DFT results

Formula, Symmetry, Theory, Result
tetragonal CaCu4Sn2, I4/mcm, r2SCAN meta-GGA, ρλ product along the least favorable axis 18.1 ×10⁻¹⁶ Ω m²
tetragonal Ag2HgF8, P4/mcc, r2SCAN meta-GGA, mean atomic volume 15 Å^3/atom
Sr2Pa(SH)S4, Cmc21, r²SCAN+SOC, spin splitting of the valence band 0.00 meV; linear-in-k valence-band spin-splitting parameter 0.09 eV Å; conduction-band spin splitting 2 meV
tetragonal CaFe4Ge6, I-42m, r2SCAN meta-GGA, number of electrons in occupied 3d states per Fe atom 7.0; occupied Fe 3d band center relative to the Fermi level -2.30 eV; number of electrons in occupied 4s states per Ge atom 1.5; occupied Ge 4s band center relative to the Fermi level -8.75 eV; number of electrons in occupied 4p states per Ge atom 2.8; occupied Ge 4p band center relative to the Fermi level -3.53 eV
orthorhombic TiCuZnGa, Pmmm, r2SCAN meta-GGA, spectral position of the reflectivity minimum 390 nm; dip reflectivity R_dip 39 %
monoclinic RhIrZn2, Cm, r2SCAN meta-GGA, reflectance at 450 nm 62 %; reflectance at 550 nm 61 %; reflectance at 633 nm 59 %; reflectance at 650 nm 59 %
Rb2SnTe3O12, R-3m, r2SCAN meta-GGA, mean atomic volume 15 Å^3/atom
monoclinic C4H6CuN8, P2_1/c, r²SCAN+rVV10, effective electron mass in the b direction 13 m0; effective mass mn* for electrons 5° away from the c axis 24 m0
monoclinic U6CN5, C2/m, r2SCAN meta-GGA, theoretical bandgap energy 0.0 eV
hexagonal Mg3Au, P6_3/mmc, r2SCAN meta-GGA, distance between the nearest magnesium and gold atoms 2.70 Å
rhombohedral K2SrGeCl6, R3, r²SCAN+rVV10, number of electrons in occupied 3p states per K atom 6.0; K 3p-band center vs. VBM (occupied states) -12.25 eV; number of electrons in occupied 4s states per Ge atom 2.0; Ge 4s-band center vs. VBM (occupied states) -5.37 eV; number of electrons in occupied 4p states per Ge atom 1.4; number of electrons in occupied 3p states per Cl atom 5.7
orthorhombic La2RhPd, Amm2, r2SCAN meta-GGA, bulk modulus B0 76 GPa
monoclinic NH4ReCl6, C2/c, r²SCAN+rVV10, electric field gradient (EFG) Vzz at nitrogen nuclei -0.16 ×10²¹ V/m²; (Vxx − Vyy)/Vzz at the N site 0.90; absolute value of the nuclear quadrupole coupling constant of nitrogen 0.080 MHz; highest zero-field quadrupole resonance frequency of the N nuclei 0.078 MHz; electric field gradient (EFG) Vzz at rhenium nuclei -10.7 ×10²¹ V/m²; (Vxx − Vyy)/Vzz at the Re site 0.82
C4H4F3LiO6S, P21/c, r²SCAN+rVV10, mean Bader atomic volume of lithium 3.1 Å3; mean Bader atomic volume of hydrogen 6.0 Å3; mean Bader atomic volume of carbon 5.6 Å3; mean Bader atomic volume of oxygen 16.5 Å3; mean Bader atomic volume of sulfur 4.8 Å3; mean Bader atomic volume of fluorine 14.7 Å3
monoclinic Ca2ZrTiO6, P2_1/c, r2SCAN meta-GGA, energy above the convex hull 13 meV per atom; cohesive energy Ec 6.67 eV per atom; crystal density 4.36 g cm⁻³
orthorhombic Mg8IrZn2, Imm2, r2SCAN meta-GGA, Ir 5d contribution to N(EF) in states per eV per Ir atom 0.35; Zn 3d contribution to N(EF) in states per eV per Zn atom 0.003
orthorhombic Sc6Ni5, Immm, r2SCAN meta-GGA, elastic constant C44 30.6 GPa; elastic constant C55 50.2 GPa; elastic constant C66 36.9 GPa
tetragonal Sr3Fe2O7, I4/mmm, HSE06 hybrid DFT, theoretical bandgap energy 0.0 eV
FeCoGe4, I4/mcm, r2SCAN meta-GGA, electric field gradient (EFG) Vzz at iron nuclei 2.28 ×10²¹ V/m²; (Vxx − Vyy)/Vzz at the Fe site 0.00; electric field gradient (EFG) Vzz at cobalt nuclei -2.23 ×10²¹ V/m²; (Vxx − Vyy)/Vzz at the Co site 0.00; absolute value of the nuclear quadrupole coupling constant of cobalt 22.6 MHz; highest zero-field quadrupole resonance frequency of the Co nuclei 4.85 MHz
tetragonal Ca2Ir3CuGe4, P-4m2, r2SCAN meta-GGA, imaginary part of the interband dielectric function at 3 eV 7.1; imaginary part of the interband dielectric function at 5 eV 5.6
tetragonal Cs2SnI5Br, I4mm, r²SCAN+rVV10, in-plane electron effective mass m*ab 0.24 m0; electron effective mass along c 0.27 m0
orthorhombic Ca2ZnO3, Cmc2_1, HSE06 hybrid DFT, theoretical bandgap energy 4.1 eV
tetragonal Fe3Rh4Ga, P4/mmm, r2SCAN meta-GGA, bulk modulus B0 215 GPa
orthorhombic La2Au3Ge, Fmmm, r2SCAN meta-GGA, La 5d contribution to N(EF) in states per eV per La atom 0.87; La 4f contribution to N(EF) in states per eV per La atom 0.11; Au 5d contribution to N(EF) in states per eV per Au atom 0.068; Ge 4s contribution to N(EF) in states per eV per Ge atom 0.018; Ge 4p contribution to N(EF) in states per eV per Ge atom 0.48